Computed values

With Meep, on r2SCAN with the gap of HSE06, we obtain for NaPb2LaSnSe5 (P1) a wire-grid extinction ratio at 365 nm of 46.5 dB and a wire-grid transmittance at 365 nm of 59 %.
Calculations on ZnAl₂SiAs₄ (I4̄2m, No. 121) with r²SCAN yield a density of 4.18 g/cm³, an energy above competing phases of 6 meV/atom and a cohesive energy of 3.55 eV/atom.